When tetragonal Ti4Fe (I4/mmm, #139) is calculated with DFT (r2SCAN), the principal EFG component Vzz at the Fe site is -0.28 ×10²¹ V/m² and the asymmetry parameter of the electric field gradient at Fe is 0.30.

We ran DFT (r2SCAN) on cubic Ag3BiO4 (P-43n, #218) and found that its principal EFG component Vzz at the Ag site is 13.3 ×10²¹ V/m², its asymmetry parameter of the electric field gradient at Ag is 0.00, its principal EFG component Vzz at the Bi site is 0.00 ×10²¹ V/m², its principal EFG component Vzz at the O site is -3.95 ×10²¹ V/m², its asymmetry parameter of the electric field gradient at O is 0.00 and its modulus of the oxygen nuclear quadrupole coupling e²Qq/h is 2.45 MHz.

When KLiCuI3 (P21/m) is calculated with r2SCAN+rVV10, the principal EFG component Vzz at the K site is -0.84 ×10²¹ V/m², the asymmetry parameter of the electric field gradient at K is 0.76, the modulus of the potassium nuclear quadrupole coupling e²Qq/h is 1.22 MHz, the highest pure quadrupole resonance frequency of potassium is 0.666 MHz, the principal EFG component Vzz at the Li site is 0.02 ×10²¹ V/m² and the asymmetry parameter of the electric field gradient at Li is 0.12.

When monoclinic CsFeZrSe3 (P21/m, #11) is calculated with r2SCAN+rVV10, the principal EFG component Vzz at the Cs site is -8.97 ×10²¹ V/m², the asymmetry parameter of the electric field gradient at Cs is 0.50, the modulus of the cesium nuclear quadrupole coupling e²Qq/h is 0.744 MHz, the highest pure quadrupole resonance frequency of cesium is 0.155 MHz, the principal EFG component Vzz at the Fe site is -8.36 ×10²¹ V/m² and the asymmetry parameter of the electric field gradient at Fe is 0.33.

We ran DFT (r2SCAN) on orthorhombic LiFeN (Pnma, #62) and found that its principal EFG component Vzz at the Li site is 0.126 ×10²¹ V/m², its asymmetry parameter of the electric field gradient at Li is 0.55, its modulus of the lithium nuclear quadrupole coupling e²Qq/h is 0.122 MHz, its highest pure quadrupole resonance frequency of lithium is 0.064 MHz, its principal EFG component Vzz at the Fe site is 7.06 ×10²¹ V/m² and its asymmetry parameter of the electric field gradient at Fe is 0.52.

We ran DFT (r2SCAN) on tetragonal ScIr2Si2 (P4/nmm, #129) and found that its principal EFG component Vzz at the Sc site is 1.98 ×10²¹ V/m², its asymmetry parameter of the electric field gradient at Sc is 0.00, its modulus of the scandium nuclear quadrupole coupling e²Qq/h is 10.5 MHz and its highest pure quadrupole resonance frequency of scandium is 2.26 MHz.

We ran r2SCAN+U on triclinic RbCu2SnF8 (P-1, #2) and found that its principal EFG component Vzz at the Rb site is 7.12 ×10²¹ V/m², its asymmetry parameter of the electric field gradient at Rb is 0.93, its modulus of the rubidium nuclear quadrupole coupling e²Qq/h is 23.0 MHz, its highest pure quadrupole resonance frequency of rubidium is 13.0 MHz, its principal EFG component Vzz at the Cu site is -6.87 ×10²¹ V/m² and its asymmetry parameter of the electric field gradient at Cu is 0.92.

When C12H12CoN4O4 (C2/c) is calculated with r2SCAN+rVV10, the principal EFG component Vzz at the Co site is -12.2 ×10²¹ V/m², the asymmetry parameter of the electric field gradient at Co is 0.56, the modulus of the cobalt nuclear quadrupole coupling e²Qq/h is 124 MHz and the highest pure quadrupole resonance frequency of cobalt is 25.7 MHz.